Simulation summary

When Gd6TeO12 (R-3) is calculated with DFT (r2SCAN) (remark: without LO-TO splitting), the highest zone-center phonon frequency is 685 cm⁻¹.
We ran r2SCAN, harmonic on thallium gallium ditelluride (I4/mcm) (element: Tl) and found that its root-mean-square displacement of Tl along one axis at 298 K by r2SCAN is 0.253 Å.